Calculated properties

r2SCAN+rVV10 run on clean copper (111) surface, reaction OctSH → C8H17S* + H* (by S-H scission; OctSH = 1-octanethiol), in-plane cell area 1.48 nm² finished: transition-state Bader charge of the reacting S atom = -0.27 e, transition-state Bader charge of the reacting H atom = -0.03 e
r2SCAN run on amorphous Ga₂O₃, O atom (bonded to 3 Ga at 1.83 to 1.99 Å) (the 3rd highest in coupling of 3 such), sample 2, generated by quenching, no defect introduced (remark: such values missed their lab check; a learned potential made the glass) finished: oxygen-17 quadrupolar coupling C_Q = -4.64 MHz, electric-field-gradient (EFG) asymmetry η = 0.77
binary-encounter-Bethe (BEB) theory on Hartree-Fock orbitals with an ωB97M-V threshold run on gaseous OsCl, name: osmium monochloride (remark: not checked against measurements; its ionization threshold is unsure; Hartree-Fock's electronic state may differ from DFT's) finished: total EI cross section (10 eV) = 0.200 Å², total EI cross section (12 eV) = 0.725 Å², total EI cross section (15 eV) = 2.05 Å², total EI cross section (20 eV) = 4.29 Å², total EI cross section (30 eV) = 6.91 Å², total EI cross section (50 eV) = 8.76 Å²
RPBE//rev-vdW-DF2 run on the reaction Ir(MeCp)(cod)(g) + 9/2 chd(g) → Ir(s) + 9/2 C6H6(g) + 7 C2H4(g), chd: 1,3-cyclohexadiene, cod: 1,5-cyclooctadiene (remark: this method missed its lab check, putting depositions too far uphill) finished: electronic energy of reaction = -1.05 eV, reaction free energy at 200 °C with each gas at 1 bar = -6.25 eV, reaction free energy at 300 °C with each gas at 1 bar = -7.22 eV, reaction free energy at 400 °C with each gas at 1 bar = -8.19 eV
transition-state theory on rev-vdW-DF2//r2SCAN+rVV10 run on hydroxylated (1̄11) surface of monoclinic ZrO₂, bearing 4.5 bridging OH groups per square nanometre, reaction O-H* + HfCl4 → O-HfCl3* + HCl (first ligand exchange), in-plane supercell area 1.33 nm² (remark: r2SCAN+rVV10 missed its lab check on barriers; a more strongly bound state lies off this path; the products lie above the transition state) finished: log₁₀ of the first-order rate constant for reaction from the adsorbed state, in s⁻¹, at 100 °C = 1.2, log₁₀ of the first-order rate constant for reaction from the adsorbed state, in s⁻¹, at 200 °C = 3.6, log₁₀ of the first-order rate constant for reaction from the adsorbed state, in s⁻¹, at 300 °C = 5.1, log₁₀ of the first-order rate constant for reaction from the adsorbed state, in s⁻¹, at 400 °C = 6.1
rev-vdW-DF2 run on a 4-atom Cu cluster on hydroxylated monoclinic HfO2(-111), with 2.3 terminal OH and 2.3 bridging OH per nm², unreacted with the surface (remark: the same calculation in r2SCAN+rVV10 missed its lab check) finished: energy of the heaped or upright form less the flat-lying form = 0.72 eV
HSE06 run on an O vacancy with added N near the interface of amorphous HfO2 on amorphous InGa3Zn2O8, 0.2 Å into the amorphous HfO2 from interface 1 (remark: one site in one model) finished: net spin moment of the cell at charge +2 = 1 Bohr magnetons, d(N–O), shortest bond of the N atom, q = +2 = 1.319 Å, intrinsic atomic orbital (IAO) partial charge of N in charge state +2 = -0.32 e, max. Hirshfeld spin per atom (N, q = +2) = 0.62 Bohr magnetons
ωB97X-D3(BJ) run on gaseous SiFCl2, name: dichlorofluorosilyl radical finished: zero-point energy = 0.169 eV